Simulation summary

Sn3GeS2Se6, sheet
functional: GGA-PBE
remark: doubtful
IP: 5.87 eV

GaAlPSb in R3m, (11-20)-oriented surface, 8.2 Å thick
functional: GGA-PBE
IP: 4.76 eV

orthorhombic BaCl2, (001)-oriented surface, 14.0 Å thick
functional: r²SCAN
IP: 6.97 eV

Y2O3, (0001) film, ~10 Å thick, outermost Y replaced by Ga
functional: GGA-PBEsol
IP: 6.44 eV